formula, symmetry, system, method, remark, result, measured
Hg3ZnSe2Te2, R3m, "neutral mercury on the selenium site (next to 1 Hg and 3 Zn), 32-atom cell", DFT-r2SCAN, -, mean outward NN displacement Δr around the defect 0.215 Å; maximum host-atom displacement Δr_max 0.488 Å, -
Tl2VF6, Fm-3m, "neutral thallium on the vanadium site, 36-atom cell, from the pure elements", DFT-r2SCAN, doubtful: the reference from which the result counts may be unsound, formation enthalpy 5.7 eV, -
FeNi2(10-10) slab, P-62m, 5.9 Å film, HSE12, "doubtful: the cells may be in different spin or electronic states, so their differences needn't come from the stated change", magnetic moment per atom 1.6 μ_B/atom, -
Ta4AlB10, P6/mmm, "Nb substituting for Ta (site 1 of 2), 8.33% Nb", DFT (LDA), -, mean density of states in a window of roughly ±0.4 eV centred on EF 0.251 states/eV per atom, -
Cs2PdTe2, Pbam, -, DFT-PBEsol, -, Debye temperature derived from elastic moduli 107.5 K, -
MoVS3Se, Pm, "two-dimensional (2D) nanosheet, 2 layers", HSE06+D3(BJ), doubtful, work function 5.8 eV, -
Hf2RuSi2, C2/m, -, DFT-PBEsol, -, mean density of states in a window of roughly ±0.4 eV centred on EF 0.485 states/eV per atom, -
SrMoF6, R-3, "Bi substituting for Mo, 1 in 4", DFT-r2SCAN, -, lattice constant c 15.44 Å; ⟨d⟩ from the doped site to its 6 NNs 2.263 Å, -
MnSeF, P3m1, "sheet, 2 layers", r²SCAN+rVV10, doubtful, work function 5.6 eV, -
PtGeTe, Pca21, -, DFT-r2SCAN, -, a 6.292 Å; lattice parameter b 6.342 Å; lattice constant c 6.278 Å, -
Ba3Ca, P4/mmm, "(110) surface, 10.1 Å film", r²SCAN+SOC, -, mean density of states in a window of roughly ±0.2 eV centred on EF 1.497 states/eV per atom, -
Cs2CeCl6(0001) slab, P-3m1, 18.0 Å film, N12-SX, -, CBM depth below vacuum 3.8 eV, -
YIrAl4Si2, P4/mmm, "germanium atom occupying an aluminum lattice site, 1 in 16", OFR2, -, mean density of states in a window of roughly ±0.4 eV centred on EF 0.295 states/eV per atom, -
IrCo7Ni2(1 0 0) slab, C2/m, 6.2 Å film, HISS, -, mean density of states in a window of roughly ±0.2 eV centred on EF 0.218 states/eV per atom; near-EF spin polarization 8.43 %; maximum local spin moment 2.244 μB, -
ordered AlAs0.5Sb0.5, C2/m, "germanium atom occupying an antimony lattice site, 1 in 18", DFT-PBEsol, -, a 6.486 Å; lattice parameter b 3.801 Å; lattice constant c 6.975 Å; ⟨d⟩ from the doped site to its 6 NNs 2.724 Å; lattice volume change on a per-atom basis -0.575 %, -
Mo6PtAg, Pm-3, "neutral Pt vacancy, 32-atom cell", DFT-r2SCAN, -, mean outward NN displacement Δr around the defect -0.074 Å; maximum host-atom displacement Δr_max 0.074 Å, -
beta-Si3N4, -, "gold atom occupying a silicon lattice site, 1 in 18", DFT-HSE06, doubtful: two programs disagree under PBEsol, cell spin magnetic moment 1 μB; maximum local spin moment 0.252 μB, -
Sc2PdCuAl4, Amm2, -, DFT-r2SCAN, -, ΔHf -0.7 eV atom⁻¹, -
UB12(0 0 1) slab, Fm-3m, 11.1 Å film, DFT-HSE06, -, calculated band gap Eg 0.0 eV, "bulk UB12 (cubic UB12 type, Fm-3m): band gap 0 eV (a metal, no gap)"
TiMo2Al2, -, "(100) film, about 10 Å thick (on the ordered crystal's own axes), with Co for the outermost Al", DFT-PBEsol, -, work function 4.3 eV, -
InGa2BAs4(0 1 0) slab, Cm, 5.9 Å film, HSE03, -, calculated band gap Eg 0.5 eV, -
NbRhPtPd, I-4m2, "neutral rhodium vacancy, 32-atom cell", DFT-r2SCAN, -, mean outward NN displacement Δr around the defect -0.036 Å; maximum host-atom displacement Δr_max 0.103 Å, -
Ru3PtGa4, R-3m, "Cd substituting for Ga (14-fold site), 1 in 16", GAM, doubtful: it includes the strain energy of another functional's geometry, ΔE_sub 2.3 eV, -
Mg2Ga(10-10) slab, R32, 9.2 Å film, HSE12, -, mean density of states in a window of roughly ±0.2 eV centred on EF 0.317 states/eV per atom, -